Calculated properties

[DFT (LDA)] NiGe (P4/nmm), on the lattice of NiSi: mean density of states in a window of roughly ±0.2 eV centred on E_F = 0.272 states/eV per atom, ⟨v_F⟩ = 6.644 10⁵ m/s
[LDA+SOC] TaMoVCrC2 (P4mm), +2% uniaxial strain along [110], other dimensions held: mean density of states in a window of roughly ±0.2 eV centred on E_F = 0.555 states/eV per atom
[vdW-DF-cx] ZnSn₂N (No. 194), with the lattice vectors of Ti₂ZnN: mean density of states in a window of roughly ±0.2 eV centred on E_F = 0.320 states/eV per atom
[r²SCAN+rVV10] Ta₂GeSi₃ (No. 38): mean density of states in a window of roughly ±0.2 eV centred on E_F = 0.264 states/eV per atom
[DFT (LDA)] TiMn2Ga (Fm-3m), +1.2% biaxial strain in the (001) plane (remark: doubtful): mean density of states in a window of roughly ±0.2 eV centred on E_F = 0.729 states/eV per atom, ⟨v_F⟩ = 1.637 10⁵ m/s, spin polarisation in the vicinity of the Fermi level = -73.37 %, largest atomic spin magnetic moment = 1.831 Bohr magnetons
[DFT-r2SCAN] InLuLiCa (No. 216): mean density of states in a window of roughly ±0.2 eV centred on E_F = 0.563 states/eV per atom, ⟨v_F⟩ = 4.252 10⁵ m/s
[DFT-PBEsol] Be₃HgS₂Te₂ (No. 160): mean density of states in a window of roughly ±0.2 eV centred on E_F = 0.190 states/eV per atom
[DFT (LDA)] Hg₄STe₃ (No. 160), with the lattice vectors of Cd₄STe₃: mean density of states in a window of roughly ±0.2 eV centred on E_F = 0.067 states/eV per atom
[optB86b-vdW] AgCu₃ (No. 139): mean density of states in a window of roughly ±0.2 eV centred on E_F = 0.290 states/eV per atom, ⟨v_F⟩ = 11.02 10⁵ m/s
[DFT-PBEsol] YVB4 (P6/mmm): mean density of states in a window of roughly ±0.2 eV centred on E_F = 0.205 states/eV per atom, Hill shear modulus = 222.4 GPa, E_VRH = 501.5 GPa, elastic tensor component C11 = 546.3 GPa, elastic tensor component C12 = 46.72 GPa, elastic tensor component C13 = 103.7 GPa
[LDA (VWN)] Pd3Au (I4/mmm), -1.5% biaxial strain in the (100) plane: mean density of states in a window of roughly ±0.2 eV centred on E_F = 1.605 states/eV per atom, ⟨v_F⟩ = 2.388 10⁵ m/s
[optB88-vdW] CuTi₂Ge (No. 123), +1% biaxial (001) strain at constant perpendicular cell length: mean density of states in a window of roughly ±0.2 eV centred on E_F = 1.024 states/eV per atom, ⟨v_F⟩ = 2.467 10⁵ m/s, energy relative to the unstrained structure = 2.188 meV/atom, average in-plane normal stress (+ tensile, − compressive) = 2.516 GPa